{"compound": "Y3PtGa3Sn2", "space_group": "P-62m", "method": "DFT-r2SCAN", "Im ε_inter at ħω = 3 eV": 15, "Im ε_inter at ħω = 5 eV": 7.1}
{"compound": "Y5Ru4Ag", "space_group": "P4/mmm", "method": "DFT-r2SCAN", "Im ε_inter at ħω = 3 eV": 9.5, "Im ε_inter at ħω = 5 eV": 9.0}
{"compound": "ordered NbW0.25Mo0.75", "space_group": "P4/mmm, No. 123", "method": "DFT-r2SCAN", "Im ε_inter at ħω = 0.5 eV": 53, "Im ε_inter at ħω = 0.75 eV": 31, "Im ε_inter at ħω = 1 eV": 27, "Im ε_inter at ħω = 1.25 eV": 27, "Im ε_inter at ħω = 1.5 eV": 29, "Im ε_inter at ħω = 2 eV": 19}
{"compound": "Ba5Br5In", "space_group": "C2/m, No. 12", "method": "r2SCAN+rVV10", "Im ε_inter at ħω = 3 eV": 2.2, "Im ε_inter at ħω = 5 eV": 1.9}
{"compound": "ordered ThSb0.8As0.2", "space_group": "R-3m, No. 166", "method": "r2SCAN+rVV10", "Im ε_inter at ħω = 0.5 eV": 34, "Im ε_inter at ħω = 0.75 eV": 11, "Im ε_inter at ħω = 1 eV": 4.9, "Im ε_inter at ħω = 1.25 eV": 4.1, "Im ε_inter at ħω = 1.5 eV": 4.8, "Im ε_inter at ħω = 2 eV": 4.7}
{"compound": "Cu3Mg2Pd3", "space_group": "Pmmm, No. 47", "method": "DFT-r2SCAN", "Im ε_inter at ħω = 0.5 eV": 40, "Im ε_inter at ħω = 0.75 eV": 53, "Im ε_inter at ħω = 1 eV": 33, "Im ε_inter at ħω = 1.25 eV": 36, "Im ε_inter at ħω = 1.5 eV": 24, "Im ε_inter at ħω = 2 eV": 17}
{"compound": "AgCTi2Zr", "space_group": "P4/mmm, No. 123", "method": "DFT-r2SCAN", "Im ε_inter at ħω = 3 eV": 10, "Im ε_inter at ħω = 5 eV": 8.3}
{"compound": "Y2ZrIr2", "space_group": "Immm", "method": "DFT-r2SCAN", "Im ε_inter at ħω = 3 eV": 13, "Im ε_inter at ħω = 5 eV": 7.7}
{"compound": "PtSc3Sn3", "space_group": "C2/m, No. 12", "method": "DFT-r2SCAN", "Im ε_inter at ħω = 3 eV": 14, "Im ε_inter at ħω = 5 eV": 10}
{"compound": "Nb7Rh", "space_group": "R-3m, No. 166", "method": "DFT-r2SCAN", "Im ε_inter at ħω = 3 eV": 18, "Im ε_inter at ħω = 5 eV": 15}
{"compound": "Ni2Sn2Sr", "space_group": "Fddd, No. 70", "method": "DFT-r2SCAN", "Im ε_inter at ħω = 3 eV": 8.6, "Im ε_inter at ħω = 5 eV": 6.7}
{"compound": "BS5Ta4", "space_group": "C2/m, No. 12", "method": "DFT-r2SCAN", "Im ε_inter at ħω = 0.5 eV": 8.9, "Im ε_inter at ħω = 0.75 eV": 3.6, "Im ε_inter at ħω = 1 eV": 2.5, "Im ε_inter at ħω = 1.25 eV": 3.4, "Im ε_inter at ħω = 1.5 eV": 7.7, "Im ε_inter at ħω = 2 eV": 14}